DFT results

crystal	symmetry	case	functional	remark	result	experiment
δ-MoN	P63mc	-0.5% biaxial strain in the (0001) plane	DFT (PBE)	-	lattice constant a 5.724 Å; lattice constant c 5.677 Å; density 9.066 g/cm³; mean distance to the nearest neighbour 2.146 Å; shortest distance from N to its first shell of neighbours 2.130 Å; longest distance from N to its first shell of neighbours 2.226 Å	unstrained MoN (hexagonal, N superlattice, P63mc): a = 5.725, c = 5.608 Å; unstrained MoN (phase not stated): density = 9180 kg/m³
Ti2InC	P63/mmc, No. 194	at 3 GPa	LDA (VWN)	-	calculated band gap 0.0 eV	Ti2InC (P63/mmc) at ambient pressure: band gap = 0 eV (a metal, no gap)
Zr3NiSi4	Pm, No. 6	-	MACE-MPA-0 (machine-learned potential)	-	lowest optical phonon at the zone centre (negative if imaginary) 99.10 cm⁻¹	-
GeSi2O6	C222, No. 21	-	vdW-DF-cx	doubtful	hole mass (harmonic mean over directions) 2.646 m_e	-
MgSc2O4	I4/mmm, No. 139	-	MACE-MPA-0 (machine-learned potential)	-	volume 11 Å³/atom	-
PtPdFe2	C2/m, No. 12	-	MACE-MPA-0 (machine-learned potential)	-	bulk modulus 184 GPa	-
TaWN2	P3m1, No. 156	+0.8% biaxial strain in the (0001) plane	r²SCAN+rVV10	-	density of states within about 0.2 eV of the Fermi level 0.577 states/eV per atom	-
y-Y2Si2O7	-	+2% uniaxial strain along [100]	HSE06@PBE	-	calculated band gap 7.0 eV	-
MnP-type RuAs	-	-3% uniaxial strain along [001]	AM05	-	calculated band gap 0.0 eV	-
Zn3Cd3STe5	Pmmm, No. 47	-	MACE-MPA-0 (machine-learned potential)	-	volume 25 Å³/atom	-
YScGa2N4	R-3m, No. 166	-	DFT (LDA)	-	volume 11 Å³/atom	-
Li3Co2AgO6	C2/m, No. 12	-	SevenNet-0 (machine-learned potential)	without LO-TO splitting	highest zone-center phonon 483 cm-1	-
CdC6	P6/mmm, No. 191	-	DFT (PBE)	-	mean distance to the nearest neighbour 1.831 Å; lattice constant a 4.272 Å	-
Ba2AlSbO6	P4/mmm, No. 123	-	r²SCAN+D3(BJ)-ATM	-	calculated band gap 1.1 eV	-
MoS2	-	two-dimensional crystal	PET-OMAD-S (machine-learned potential)	without LO-TO splitting	highest zone-center phonon 461 cm-1	-
CoCu	P3m1, No. 156	+1% biaxial strain in the (0001) plane	DFT (PBE)	-	strain normal to the (0001) plane -0.599 %	-